tetragonal V₃Ru₄Ni (I4/mmm) was studied in DFT (PBEsol), where its atomic volume equals 12.9 Å³ per atom.
monoclinic InGa₂Te₂Se (Cm) was studied in PET-OMat-S+D3(BJ) (machine-learned potential), where its bulk modulus B equals 23 GPa.
Within r2SCAN meta-GGA, tetragonal Cu₃ScAl₂SiSe₈ (P-4) is found to have a formation energy per atom of -0.80 eV per atom.
Within rev-vdW-DF2, a neutral vacancy on the Pd sublattice (VPd) (7-fold site) in monoclinic Ca₃Pd₇Ag₂ (C2/m) (36-atom cell) is found to have an electronic density of states near the Fermi level (within about 0.4 eV) of 0.465 states/eV per atom.
AgAu5O4 (C2/m) was studied in AM05, where its atomic volume equals 15.8 Å³ per atom.
Within DFT (PBEsol), a (001) film of TiGa2 (about 12 Å thick) is found to have an electronic density of states near the Fermi level (within about 0.2 eV) of 0.419 states/eV per atom.
Within r2SCAN meta-GGA, the (0001) surface of Ca3Mg4Y2 (P-3m1) (10.2 Å film) is found to have a mean nearest-neighbour distance of 3.296 Å, a height difference between the highest and lowest nuclei in the film of 8.905 Å and a shortest interatomic contact of 3.257 Å.
Within PBEsol+DMFT, the (110) surface of Ti6C5 (C2/m) (4.4 Å film) is found to have a largest local d moment surviving at long times in the paramagnet of 0.149 μ_B, a largest instantaneous d-shell moment m_inst of 1.563 μ_B and a quasiparticle mass enhancement of 1.136.
Within HSE06 hybrid DFT, CdHgZn2Se4 (P1) is found to have a calculated widest band gap in the vicinity of the Fermi level of 1.206 eV and a calculated gap between the highest occupied and lowest unoccupied levels of 1.206 eV.
Within r2SCAN+D3(BJ), orthorhombic Rb₂PdO₂ (010) (Cmc2₁) (16.8 Å film) is found to have an electron affinity of 1.26 eV.
A 2D form of monoclinic Sn₂HfF₈ (C2/m) (1 layer) was studied in WC, where its ionization energy equals 6.56 eV.
Within r2SCAN meta-GGA, Zn-site Cu (CuZn) (site 2 of 2) in rhombohedral BeHgZn₂S₄ (R3m) (1 in 8) (remark: doubtful: the moment doesn't fit the electron count, so bands are partly filled on this k-mesh) is found to have a calculated widest band gap in the vicinity of the Fermi level of 1.206 eV and a calculated gap between the highest occupied and lowest unoccupied levels of 0.000 eV.